DFT results

* Y2Ag2USe6 [P-1]: r²SCAN+rVV10 energy above hull 36 meV/atom, cohesive energy 4.80 eV/atom, density 6.26 g/cm³, formation energy with spin-orbit coupling -1.416 eV/atom
* Ba3Pd4Sb4 [Pmmm]: r²SCAN+rVV10 permittivity at 633 nm (ε1) 3.6, permittivity at 633 nm (ε2) 8.9
* Rb2IrO2F4 [C2/m]: HSE06 computed band gap 1.82 eV
* NbRuAs [P-62m]: r²SCAN net magnetic moment 0.15 μB/atom
* Ba4SbAsO [I4mm]: r²SCAN+rVV10 mean Bader basin volume (Ba) 29.4 Å³, mean Bader basin volume (Sb) 58.6 Å³, mean Bader basin volume (As) 48.8 Å³, mean Bader basin volume (O) 16.5 Å³
* Nb2PtSe4S2 [C2/m]: r²SCAN+rVV10 mean Bader charge (Pt) -0.06 e, mean Bader charge (Nb) 1.79 e, mean Bader charge (Se) -0.47 e, mean Bader charge (S) -0.82 e
* MgCu2-type ScNi2: r²SCAN states at the Fermi level per eV per atom of its element (Sc 3d) 0.49, states at the Fermi level per eV per atom of its element (Ni 3d) 0.47
* SnTeSe3 [P6_3mc]: r²SCAN+rVV10 interband ε2 (3 eV) 22, interband ε2 (5 eV) 3.9
* Rb3(CO3)F [R-3c]: r²SCAN shear modulus 11.9 GPa, Young's modulus 31.4 GPa, Poisson ratio 0.32, density 3.72 g/cm³, hydrostatic bulk modulus 29.1 GPa, universal anisotropy index 0.11
* TaNi5Zn2 [I4/mmm]: r²SCAN nearest neighbours (Ni–Zn) 2.50 Å, nearest neighbours (Ni–Ni) 2.55 Å, nearest neighbours (Ta–Ni) 2.55 Å
* Sc2AgAu [P4/mmm]: r²SCAN mean Bader charge (Sc) 1.61 e, mean Bader charge (Ag) -1.44 e, mean Bader charge (Au) -1.78 e
* TiAu4Zn5 [P4/mmm]: r²SCAN states at the Fermi level per eV per atom of its element (Ti 3d) 0.88, states at the Fermi level per eV per atom of its element (Au 5d) 0.054, states at the Fermi level per eV per atom of its element (Zn 3d) 0.007
* Hf6FeIn2 [P-62m]: r²SCAN (remark: metallic, and in good metals electrons carry most of the heat) bulk over shear modulus 2.09, longitudinal sound speed 3.93 km/s, transverse sound speed 2.12 km/s, mean sound speed 2.37 km/s, Debye temperature 256 K, minimum lattice thermal conductivity 0.60 W/(m K)
* Hf5VSi4 [P4/m]: r²SCAN net magnetic moment 0.00 μB/atom
* tin dioxide (SnO2) [I4/m]: r²SCAN nearest neighbours (Sn–O) 2.04 Å
* Ni(HSeO3)2·4H2O [C2/c]: r²SCAN+U+rVV10 shifted to the HSE06 gap refractive index at 589 nm (along b) 1.61, refractive index at 589 nm (at 23° from a) 1.66, refractive index at 589 nm (at 14° from c) 1.70